Simulation summary

At the r²SCAN+rVV10 level, perovskite LaLuO3 ((111) film at 0% biaxial strain, space group Pnma) (remark: not checked against measurements) shows an average La–ligand bond length of 2.475 Å, a shortest La bond length of 2.371 Å, a CN_eff(La) of 5.7, a maximum La displacement from the ideal position of 0.28 Å, an average Lu–ligand bond length of 2.183 Å and a shortest Lu bond length of 2.169 Å.